First-principles data

formula	space group	case	theory	remark	result
orthorhombic La2Ir2Cu	Immm	(100) facet, 8.6 Å film	r2SCAN	doubtful	density of electronic states g(E) within roughly 0.2 eV on either side of the Fermi level 0.653 states/eV per atom
triclinic PdFeCu3Ni2	P1	-	r2SCAN	-	average bond length from Fe to its 12 closest atoms 2.559 Å